DFT results

Ba2SnGe [Amm2] by PBEsol+D3(BJ) → calculated band gap 0.00 eV
Zn3Pd [I4/mmm, #139], (1 0 0)-oriented surface, film 5.5 angstroms in thickness by DFT-HSE06 → calculated band gap 0.00 eV
CdInPSe, (11-20) film, about 8 Å thick (on the ordered crystal's own axes), with As for the outermost P by TASK → calculated band gap 2.39 eV
GaInSSe2 [R3m, #160], two-dimensional structure, thickness of 3 layers by rev-vdW-DF2 → calculated band gap 0.00 eV
Nb3HfO8 [Pmmm] by DFT-PBEsol → calculated band gap 0.00 eV
Al3Ir [P4_2/mnm, #136], (1 0 0)-oriented surface, film 6.5 angstroms in thickness by DFT-PBEsol → calculated band gap 0.00 eV
La2AgCu, (110) film, about 8 Å thick, with Li for the outermost Ag by DFT-HSE06 → calculated band gap 0.00 eV
Ti2Al2BaO8 [P-3, #147], (10-11)-oriented surface, film 4.1 angstroms in thickness by DFT-HSE06 → calculated band gap 5.55 eV
Mg6SSe5 [C2/m, #12], (0 1 0)-oriented surface, film 5.7 angstroms in thickness by HSEsol → calculated band gap 0.97 eV
Zn3Cd2S2Te3 [R3m, #160] by DFT-r2SCAN → calculated band gap 0.50 eV
NiFeHf6 [I4/mmm, #139], (1 0 0)-oriented surface, film 4.5 angstroms in thickness by DFT-HSE06 → calculated band gap 0.00 eV
Al3GaInP5 [Imm2, #44], (1 0 0)-oriented surface, film 7.8 angstroms in thickness by DFT-HSE06 → calculated band gap 1.93 eV
BiZnCu [Cmcm, #63] by HSE03 → calculated band gap 0.00 eV
CaTiF6 [C2/m], (100) surface, 4.1 Å film by r2SCAN+rVV10 → calculated band gap 5.11 eV
Al3PAsSb [C2221], (110) surface, 11.0 Å film by HSEsol → calculated band gap 0.56 eV
SiSn [I2_13, #199], (0 0 1)-oriented surface, H-passivated thin film, t = 7.1 Å by DFT (LDA) → calculated band gap 0.20 eV
In3Al3Se2Te4 [Cm] by OFR2 → calculated band gap 1.38 eV
LaTlI [P-3m1], sheet, 1 layer by EV93 → calculated band gap 0.59 eV
KNa2P [Pmmn] by GW (G0W0@r2SCAN) → calculated band gap 0.98 eV
SnRhZrLi [F-43m, #216], (1 1 0)-oriented surface, film 6.8 angstroms in thickness by optB88-vdW → calculated band gap 0.00 eV
Cd2MgSe3 [P-3m1, #164], (10-10)-oriented surface, film 6.8 angstroms in thickness by DFT-HSE06 → calculated band gap 1.59 eV
Pd6Sb2P [P-62m, #189], (10-10)-oriented surface, film 12.0 angstroms in thickness by DFT-PBEsol → calculated band gap 0.00 eV
Zn2Sr [P6_3/mmc, #194], (11-20)-oriented surface, film 8.7 angstroms in thickness by HSEsol → calculated band gap 0.00 eV
TaScO4 [P2/m, #10] by HISS+SOC → calculated band gap 5.78 eV
ZnInAsSe [R3m], (11-20) surface, 8.3 Å film by DFT-HSE06 → calculated band gap 2.02 eV
GaSr2SbP [P2_1/m, #11], (1 0 0)-oriented surface, film 20.9 angstroms in thickness by DFT-HSE06 → calculated band gap 0.00 eV
NiPt3O8 [R-3m, #166], two-dimensional structure, thickness of 2 layers by rVV10 → calculated band gap 0.63 eV
Sc2C [P-3m1, #164], (11-20)-oriented surface, film 11.5 angstroms in thickness by HSEsol → calculated band gap 0.00 eV
Hf5Fe4Al [P4/mmm], (101) surface, 12.2 Å film by DFT-r2SCAN → calculated band gap 0.00 eV
YSeF [P63/mmc], (11-20) surface, 3.9 Å film by HISS → calculated band gap 2.83 eV
AgGaTe2 [R3m] by r2SCAN+SOC → calculated band gap 0.00 eV; vs measured: AgGaTe2 (chalcopyrite, I-42d): band gap = 1.35 eV
Pd6LaTe2 [I4mm, #107] by DFT-HSE06 → calculated band gap 0.00 eV